Calculated properties

Calculations on a (11-20)-oriented CoCuSi4 surface (space group R-3m, No. 166) (3.9 Å film) with PBE yield a work function Φ of 4.52 eV.
With LDA, we obtain for nickel(II) sulfide (NiS) (space group Fm-3m, No. 225) a density of states within about 0.2 eV of the Fermi energy of 0.651 states/eV per atom and an average Fermi velocity of 7.000 10⁵ m/s.
With PBEsol, we obtain for AsH2O10PZn4 (space group P1, No. 1) a volumetric mass density of 4.377 g/cm³, a ⟨d_NN⟩ of 1.560 Å, an a-axis lattice constant of 5.535 Å, a lattice constant b of 5.739 Å, a cell parameter along the c axis of 6.663 Å and a mean P–neighbor distance (4 nearest neighbors) of 1.555 Å.
Calculations on O substituting for C (site 1 of 8) in Hf2Ta3Nb3C8 (space group Cm) (12.5% O) with TPSS yield a density of states within about 0.4 eV of the Fermi energy of 0.299 states/eV per atom.